{"formula": "extrinsic stacking fault on (1 1 1) with displacement vector 1/6[1 1 -2] on each of two planes in fcc Rh", "xc": "RPBE", "remark": "not checked against measurements", "stacking fault energy [J/m²]": 0.186}
{"formula": "stacking fault on (0 0 1) with displacement vector 1/4[1 1 0] in C54 TiSi2", "case": "axes chosen with a < b < c", "xc": "RPBE", "remark": "not checked against measurements", "stacking fault energy [J/m²]": 0.165}
{"formula": "superlattice intrinsic stacking fault on (1 1 1) with displacement vector 1/3[-1 -1 2] in L12 Al3Sc", "xc": "r²SCAN", "remark": "not checked against measurements", "stacking fault energy [J/m²]": 0.223}